Simulation summary

crystal, system, theory, remark, Voronoi spin population of the atom [electrons]
Si, "substitutional Mo (MoSi), charge 0, spin 1, about Td symmetry, nucleus: Si with 3 Si at 2.35 Å and 1 Mo at 2.45 Å, 2.45 Å from the atom with the most spin, mean of 4 alike", PBEsol on HSE06 geometries, -, 0.027
4H-SiC, "F–O defect pair (F_C–O_i), 4H polytype, charge 0, spin 1/2, on the quasi-cubic site of C, about Cs symmetry, nucleus: Si with 4 C at 1.89 to 1.91 Å, 3.15 Å from the atom with the most spin", r²SCAN on HSE06 geometries, probably depends on the cell's size, 0.017